## clean C54-TiSi₂(001), surface Ti atom (bonded to 8 Si, and to S of the adsorbate; level with the adsorbate-free surface's top heavy atom) beside intact adsorbed EtSH, adsorption density 0.64 nm⁻²
r²SCAN+rVV10 results
remark: the thin slab distorts; the surface is metastable, as it has a lower form
shortest Ti–Si bond: 2.56 Å
longest Ti-Si bond distance: 2.88 Å
Ti–S bond length to the adsorbate: 2.56 Å